First-principles data

Pb$_4$SnS$_5$ (I4/mmm) / r2SCAN+rVV10 / energy separation ΔE to the next valence band: 0.57 eV
dimer-phase Cs$_3$Sb$_2$I$_9$ / r2SCAN+rVV10 / energy separation ΔE to the next valence band: 0.00 eV
SrZrSi$_3$O$_9$ (P$\bar{6}$c2) / r2SCAN / energy separation ΔE to the next valence band: 0.11 eV
C34H31NO2 (P1) / r2SCAN+rVV10 / energy separation ΔE to the next valence band: 0.01 eV
CaH$_4$P$_2$O$_8$ (P$\bar{1}$) / r2SCAN / energy separation ΔE to the next valence band: 0.01 eV
ordered CdSn$_{0.5}$Si$_{0.5}$P$_2$ (I$\bar{4}$) / r2SCAN / energy separation ΔE to the next valence band: 0.04 eV
Sr$_2$GeO$_4$ (Ama2) / r2SCAN / energy separation ΔE to the next valence band: 0.23 eV
ordered W$_{0.5}$Mo$_{0.5}$O$_3$ (R3m) / r2SCAN / energy separation ΔE to the next valence band: 0.03 eV